ωB97M-V/SMD//B3LYP-D4 gives the first intermediate in the aqueous cleavage of the Sc-O bond of Sc(OH)2(H2O)-OSi(OH)3 (a cluster model of a silicate of Sc) by H2O2 (keeping its O-O bond) (3 further explicit waters, etchant at 1 mol/L, a path on which the metal first binds the new group; at this point: with the bond whole and a new group other than water on the metal) a Sc–O(leaving group) Wiberg bond index of 0.57, an intrinsic atomic orbital (IAO) charge on the Sc center of 1.35 e and an IAO charge on the leaving O of -1.00 e.
ωB97M-V/SMD//B3LYP-D4 predicts that Int2 of Sc-O bond breaking in ScF2(H2O)-OSc(OH)2(H2O) by F⁻ in aqueous solution (cluster model of Sc2O3) (3 further explicit waters, etchant at 1 mol/L, a path on which the metal first binds the new group; at this point: with the bond whole and a new group other than water on the metal) has a Sc–O(leaving group) Wiberg bond index of 0.20, an intrinsic atomic orbital (IAO) charge on the Sc center of 1.44 e and an IAO charge on the leaving O of -0.69 e.
ωB97M-V/SMD//B3LYP-D4 gives the first transition state in the aqueous cleavage of the Sc-O bond of Sc(OH)2(H2O)-OSi(OH)3 (a cluster model of a silicate of Sc) by HF2⁻ (3 further explicit waters, etchant at 1 mol/L, a path on which the metal first binds the new group; at this point: Sc-F forms) a Sc–O(leaving group) Wiberg bond index of 0.65, an intrinsic atomic orbital (IAO) charge on the Sc center of 1.35 e, an IAO charge on the leaving O of -1.01 e and a WBI of the forming Sc–F bond of 0.15.